Computed values

Compound	Space group	System	Functional	V/N [Å3/atom]
tetragonal KAuH₃	I4/mmm	-	WC	13
MgHg2S3	Imm2	-	PET-OMat-S (machine-learned potential)	26
hexagonal Na₂SeS	P6₃mc	+1.6% biaxial strain in the (10-10) plane	DFT (PBEsol)	24
tetragonal Ba₆ScPbO₂	I4/mmm	-	PET-OMat-S (machine-learned potential)	35
tetragonal zinc aluminum telluride	P4̄2m	-	DFT-LDA	29
trigonal HfSn₃Se₈	P3̄m1	-	rev-vdW-DF2	26
cubic MgSn	Pm3̄m	-	MACE-MPA-0 (machine-learned potential)	24
Ta7Ni	Pm-3	-	SevenNet-0 (machine-learned potential)	18
orthorhombic Sr₂PdPt₅Al₄	Cmmm	-	vdW-DF-cx	18
AlB2N2P	Imm2	-	DFT (r2SCAN)	9
Cs3NbO4	I-42m	-	DFT (PBEsol)	27
trigonal Pt₂Ni₃Sn₄	P3m1	-	r²SCAN-L	18